Calculations on ZrAgGe2 in P4/nmm with PET-MAD-S 1.6 (machine-learned potential) yield a ΔH_f of -0.40 eV atom⁻¹.
With MACE-MPA-0 (machine-learned potential), we obtain for BaAu2Si in P63/mmc a ΔH_f of -0.43 eV atom⁻¹.
Calculations on CdZn2O3 in P3m1 with AM05 (remark: doubtful: it includes the strain energy of another functional's geometry) yield a ΔH_f of -1.18 eV atom⁻¹.
With DFT (LDA), we obtain for infinite-layer SrCuO2 in P4/mmm (remark: doubtful: it includes the strain energy of another functional's geometry) a ΔH_f of -1.99 eV atom⁻¹.
With DFT-PBEsol, we obtain for YWAs3 in P21/m a ΔH_f of -0.10 eV atom⁻¹.
With rev-vdW-DF2, we obtain for Co2PtAl3 in P4/mmm a ΔH_f of -0.72 eV atom⁻¹.
Calculations on PtCuGaIn in F-43m with MACE-MPA-0 (machine-learned potential) yield a ΔH_f of -0.20 eV atom⁻¹.
Calculations on NbPd in P2/m with BLYP (remark: doubtful: it includes the strain energy of another functional's geometry) yield a ΔH_f of -0.25 eV atom⁻¹.
Calculations on MgY3Al2 in P4/mmm with PET-MAD-S 1.6 (machine-learned potential) yield a ΔH_f of -0.36 eV atom⁻¹.
With MS2, we obtain for Cs2LiRhF6 in Fm-3m a ΔH_f of -2.35 eV atom⁻¹.
Calculations on Ta2Rh2GaAl in P-6m2 with optPBE-vdW yield a ΔH_f of -0.52 eV atom⁻¹.
With DFT-HSE06, we obtain for MgPb2Zn3Te6 in Pmm2 a ΔH_f of -0.51 eV atom⁻¹.